We ran LAK on CdAl4As4Te in R3m, No. 160 and found that its reciprocal of the direction-averaged inverse hole effective mass is 0.416 m_e. When HgZnS2 in Pmn2_1, No. 31 is calculated with r²SCAN+SOC (remark: doubtful), the reciprocal of the direction-averaged inverse hole effective mass is 0.315 m_e. We ran PBEsol on BaAlGaO4 in Cc and found that its reciprocal of the direction-averaged inverse hole effective mass is 1.612 m_e, its shear modulus (VRH average) is 37.04 GPa, its Hill Young's modulus E_H is 96.80 GPa, its highest zone-center phonon frequency of the computed cell is 864.1 cm⁻¹, its enthalpy of mixing ΔH_mix from the Ama2 end members BaAl2O4 and BaGa2O4 is 4.543 meV per atom and its ν_VRH is 0.307. When Cs2NaLiMn2Te4 in C222, No. 21 is calculated with r²SCAN+rVV10 (remark: not the ground state), the reciprocal of the direction-averaged inverse hole effective mass is 0.539 m_e, the largest local spin magnetic moment μ_spin is 4.590 μB and the enthalpy of mixing ΔH_mix from the I-4m2 end members CsLiMnTe2 and CsNaMnTe2 is -2.949 meV per atom. When KBaSb in F-43m is calculated with r2SCAN (remark: doubtful), the reciprocal of the direction-averaged inverse hole effective mass is 1.188 m_e. When RbAgAu2Se2 in C2/m, No. 12 is calculated with HLE16, the reciprocal of the direction-averaged inverse hole effective mass is 0.850 m_e. We ran r2SCAN on CsRbAuBi in Ama2, No. 40 (remark: doubtful) and found that its reciprocal of the direction-averaged inverse hole effective mass is 1.566 m_e. When Al2CO in R-3m, No. 166 is calculated with r²SCAN+rVV10, the reciprocal of the direction-averaged inverse hole effective mass is 0.619 m_e. When NaInI4 in I-4, No. 82 is calculated with r²SCAN+rVV10, the reciprocal of the direction-averaged inverse hole effective mass is 1.012 m_e. When CsAgI2 in P4/nmm is calculated with r2SCAN, the reciprocal of the direction-averaged inverse hole effective mass is 0.673 m_e. We ran LDA on TiRuAl2 in F-43m and found that its reciprocal of the direction-averaged inverse hole effective mass is 0.610 m_e, its shear modulus (VRH average) is 58.11 GPa, its Hill Young's modulus E_H is 157.6 GPa, its elastic constant C11 is 205.3 GPa and its elastic constant C12 is 170.7 GPa. When LaZnAsO in R-3m, No. 166 is calculated with r²SCAN+D3(BJ), the reciprocal of the direction-averaged inverse hole effective mass is 0.363 m_e. When Li2CdGeSe2S2 in P1, No. 1 is calculated with PBEsol+U, the reciprocal of the direction-averaged inverse hole effective mass is 0.597 m_e. When KPS2 in P-3m1 is calculated with M11-L, the reciprocal of the direction-averaged inverse hole effective mass is 0.832 m_e and the median photon energy hν for optical transitions is 3.452 eV. When Ba2SnS4 in Ama2, No. 40 is calculated with r2SCAN, the reciprocal of the direction-averaged inverse hole effective mass is 0.867 m_e and the highest zone-center phonon frequency of the computed cell is 347.4 cm⁻¹. We ran r²SCAN+D4 on SrCdO2 in P3_121, No. 152 (remark: doubtful) and found that its reciprocal of the direction-averaged inverse hole effective mass is 3.494 m_e. When GaAlB2N4 in R3m, No. 160 is calculated with mBEEF, the reciprocal of the direction-averaged inverse hole effective mass is 0.626 m_e. When Cd3Te2Cl2 in I2_13, No. 199 is calculated with PBEsol+D3, the reciprocal of the direction-averaged inverse hole effective mass is 2.157 m_e. We ran mBEEF on K4PdPtH4 in Cmmm, No. 65 (remark: doubtful) and found that its reciprocal of the direction-averaged inverse hole effective mass is 1.030 m_e. We ran mTASK on CuGeNO in Pmmn, No. 59 (remark: doubtful) and found that its reciprocal of the direction-averaged inverse hole effective mass is 1.668 m_e. We ran r2SCAN on Cd4ZnSeTe4 in R3m, No. 160 and found that its reciprocal of the direction-averaged inverse hole effective mass is 0.226 m_e. When Y2Se3 in C2/m, No. 12 is calculated with r2SCAN, the reciprocal of the direction-averaged inverse hole effective mass is 0.555 m_e, the shear modulus (VRH average) is 29.74 GPa, the Hill Young's modulus E_H is 72.97 GPa, the ν_VRH is 0.227 and the speed of sound (longitudinal, polycrystalline) is 4.204 km s⁻¹. When AlGaSe5 in I-4, No. 82 is calculated with rSCAN (remark: doubtful), the reciprocal of the direction-averaged inverse hole effective mass is 0.722 m_e. We ran optB88-vdW on Hf2TiS5Se in Cm, No. 8 and found that its reciprocal of the direction-averaged inverse hole effective mass is 0.306 m_e. We ran r²SCAN+D3(BJ)-ATM+SOC on Rb2MgSiS4 in I-42m, No. 121 and found that its reciprocal of the direction-averaged inverse hole effective mass is 1.668 m_e. When TlGaCl2F4 in C2/m, No. 12 is calculated with BLYP (remark: doubtful), the reciprocal of the direction-averaged inverse hole effective mass is 1.510 m_e. We ran PBEsol on Y4SeS3Te2 in C2, No. 5 and found that its reciprocal of the direction-averaged inverse hole effective mass is 0.357 m_e, its shear modulus (VRH average) is 23.12 GPa, its Hill Young's modulus E_H is 59.65 GPa, its highest zone-center phonon frequency of the computed cell is 315.0 cm⁻¹, its enthalpy of mixing ΔH_mix from the Immm end members Y2Se2Te and Y2S2Te is 4.009 meV per atom and its ν_VRH is 0.290. When Na4GaI5 in I4/m, No. 87 is calculated with r2SCAN, the reciprocal of the direction-averaged inverse hole effective mass is 0.557 m_e. We ran MVS on Mg2HgZn2Te5 in R3m, No. 160 and found that its reciprocal of the direction-averaged inverse hole effective mass is 0.399 m_e. When RhSc2AlS6 in R-3 is calculated with PBEsol, the reciprocal of the direction-averaged inverse hole effective mass is 0.697 m_e, the shear modulus (VRH average) is 40.13 GPa, the Hill Young's modulus E_H is 102.6 GPa, the elastic constant C11 is 127.6 GPa, the elastic constant C12 is 42.84 GPa and the elastic constant C13 is 58.93 GPa. We ran GLLB-SC on GaBP2 in P-4m2 and found that its reciprocal of the direction-averaged inverse hole effective mass is 0.257 m_e. We ran LDA on ScSb3SeTe5 in Pm, No. 6 and found that its reciprocal of the direction-averaged inverse hole effective mass is 0.125 m_e.